crystal	case	theory	remark	result
sapphire (aluminum(III) oxide)	lead incorporated on the aluminum sublattice (Pb_Al), charge 0, spin 1/2, about C3 symmetry, nucleus: Al with 6 O at 1.81 to 1.99 Å, 3.17 Å from the atom with the most spin, mean of 3 alike	DD-PBE0 on HSE06 geometries	the isotropic part lacks core polarization	isotropic ²⁷Al HFCC -5.04 MHz; b(²⁷Al) = (A∥ − A_iso)/2 0.37 MHz
hydroxylated monoclinic ZrO2(-111) surface (4.5 bridging OH/nm²)	Cl atom (bonded to B, and to Zr of the surface; one of 2 alike) of intact adsorbed BCl3, θ = 0.75 nm⁻²	r2SCAN ΔSCF on r2SCAN+rVV10 geometries	not checked against measurements; a bond of the surface opens	Cl 2p3/2 binding energy shift relative to Cl bonded to B in gas-phase BCl3 -2.40 eV; Cl 2p3/2 CLS in the initial-state approximation, relative to Cl bonded to B in isolated BCl3 molecules -0.83 eV; final-state component ΔE_final of the Cl 2p3/2 shift from Cl bonded to B in BCl3 gas -1.57 eV
amorphous oxide with a metal composition of In:Ga:Zn = 3:1:1	In atom (neighbours O at 2.04, 2.05, 2.09, 2.10 and 2.45 Å; nearest metal Ga at 2.92 Å; 2.27 Å from the defect) at an O vacancy (charge +2; the missing O was bonded to 2 In and 1 Ga; nearest metals Ga at 1.7 Å, In at 2.1 Å, In at 2.3 Å, In at 3.2 Å and Ga at 3.3 Å)	r²SCAN	not checked against measurements; a learned potential made the glass; without the cell's charged background, about 0.2 eV higher per unit of positive charge; with the core hole its sign may differ	In 1s binding energy shift in the initial-state approximation, relative to the In mean in the pristine film 0.33 eV; initial-state In 1s core-level shift (CLS) from the same atom's binding energy in the pristine structure 0.62 eV
CuCl (110)	ligand transfer Cl* + Zn(CH3)2 → CH3* + ZnCl(CH3), which hands CH3 to a top Cu atom (originally bonded to 3 Cl), 1.60 nm^2 surface supercell	r2SCAN+rVV10	the whole slab distorted, so it may not be the real surface	interatomic C-Cu distance in the activated complex (bond made by the reaction) 1.99 Å; interatomic Zn-Cl distance in the activated complex (bond made by the reaction) 2.33 Å; r(Zn-C) at the TS, bond broken 2.45 Å; r(Cl-Cu) at the TS, bond broken 3.21 Å; lower bound on the barrier's imaginary frequency along the reaction coordinate at the transition state 66 cm⁻¹